Computed values

HSE12 run on Hf2 N1 O1 Zr6 in No. 225 (remark: doubtful: it includes the strain energy of another functional's geometry) finished: enthalpy of mixing ΔH_mix from the Pm3̄m end members HfZr₃O and HfZr₃N = -10.71 meV per atom